compound & symmetry & functional & result & measured \\
\hline
PdMnCaAs$_{2}$ & I-4m2 & r2SCAN meta-GGA & mean Bader atomic volume of calcium 14.2 Å³; mean Bader atomic volume of manganese 13.1 Å³; mean Bader atomic volume of palladium 20.4 Å³; mean Bader atomic volume of arsenic 24.4 Å³ & - \\
Pr(OH)3 & P63/m & r2SCAN meta-GGA & shear modulus G 24.8 GPa; Young's modulus 66.4 GPa; Poisson's ratio (μ) 0.34; density 4.63 g/cm^3; bulk modulus 67.4 GPa; universal elastic anisotropy (A$_{U}$) 0.83 & density = 4.69 g/cm³ \\